Calculated properties

Within r²SCAN+rVV10, a surface Si atom (bonded to Ge and Si, and to 2 O of the adsorbate; 2.9 Å below the adsorbate-free surface's top heavy atom) beside reacted O3 (split into 2 × O (on Si) and O (on Ge and Si)) on Si0.5Ge0.5(100)-(2×1) with the dangling bond of every dimer atom saturated by one Cl (coverage 0.82 per nm²) (remark: one random arrangement of the alloy; other products may be lower) is found to have a silicon–germanium bond length of 2.33 angstrom, a r(Si-Si) of 2.38 angstrom, a min. Si-O bond length (O in adsorbate) of 1.62 angstrom and a longest Si–O(ads) bond length of 1.63 angstrom.